The (10-10) surface of CuBeAlSi2S7 in P31 was studied in r²SCAN, where its surface energy per unit area equals 0.42 J/m2. Within PBEsol, Al₃Ni₂CoY₃(101̄0) surface in P6̄2m, #189 (treated as non-magnetic) is found to have a surface energy per unit area of 1.58 J/m2.